- vacancy-compensated In-doped HfO$_{2}$ (monoclinic, P21/c) with 18.8% In on cation sites and 4.69% vacancies on O sites, fully relaxed, single Hf$_{26}$In$_{6}$O$_{61}$ SQS: r2SCAN+rVV10 average effective coordination number of In 5.8, average bond length l$_{av}$ of In 2.158 Å, average effective coordination number of Hf 6.5, average bond length l$_{av}$ of Hf 2.119 Å, average effective coordination number of O 3.4, average bond length l$_{av}$ of O 2.126 Å